Calculated properties

Formula  Space group  Method  Remark  Result
orthorhombic CrLiRb₂S₄  Fddd, no. 70  HSE06 hybrid DFT  -  calculated smallest direct band-gap energy Eg,dir 1.21 eV
monoclinic Rh₂NiTe₄  C2/m, no. 12  r2SCAN meta-GGA  metallic, and in good metals electrons carry most of the heat  B/G ratio 2.05; longitudinal sound velocity 3.86 km/s; shear sound velocity 2.10 km/s; Debye velocity 2.34 km/s; θ_Debye 250 K; minimum phonon thermal conductivity 0.58 W/(m K)